Simulation summary

According to HSE, a (311) film of Sr (about 8 Å thick) has a calculated electronic band gap of 0.00 eV. According to PBE+D4, 2H-GaAs has a calculated electronic band gap of 0.47 eV. As measured, GaAs (phase not stated) has a band gap of 1.42 eV (298 K, direct, high purity). According to HSE06@PBE, an InGa2P3(10-10) slab [P6_3mc] (3.4 Å film) has a calculated electronic band gap of 2.77 eV. At the WC level, a Li2AgSn2(001) slab [I4_1/amd] (14.9 Å film) shows a calculated electronic band gap of 0.00 eV. At the revPBE level, a nanosheet of HfS2 shows a calculated electronic band gap of 1.32 eV. At the r²SCANh+D4 level, an α-CdSO4(100) slab (13.0 Å film) shows a calculated electronic band gap of 4.64 eV. According to GGA-PBEsol, a Cd5S4Se(11-20) slab [R3m] (4.2 Å film) has a calculated electronic band gap of 2.04 eV. According to GW (G0W0@PBE), InGaAl2Se6 [P1] has a calculated electronic band gap of 2.33 eV.